Calculated properties

NiCl on N(CH<sub>3</sub>)<sub>2</sub>-precovered (3.8 nm⁻²) Ni-terminated δ-Ni<sub>2</sub>Si(100), b<a<c, 1.05 nm² of surface per periodic cell by rev-vdW-DF2 (remark: the layer rearranges into a higher form than its reference, and a lower one may exist) → shortest bond from adsorbate Ni to surface Si 2.29 Å, shortest bond from adsorbate Ni to surface Ni 2.32 Å, shortest bond from adsorbate Cl to surface Ni 2.25 Å, Ni-Cl bond length within the adsorbate 2.18 Å